Formula; Space group; System; Theory; Result
trigonal ordered Cd0.5Hg0.5S; P3m1; ε_biax = -1.2% in the (0001) plane; DFT-PBEsol; "lowest optical phonon at the zone centre (negative if imaginary) 30.75 cm⁻¹; mean lattice thermal conductivity at 300 K 1.974 W/(m K); lattice thermal conductivity across the c axis at 300 K 2.114 W/(m K); lattice thermal conductivity along the c axis at 300 K 1.694 W/(m K); mean lattice thermal conductivity at 300 K with a single isotope of each element 1.997 W/(m K)"
rhombohedral As2In7P2Sb3; R3m; uniaxially strained by -2.4% along [0001]; DFT-r2SCAN; lowest optical phonon at the zone centre (negative if imaginary) 22.74 cm⁻¹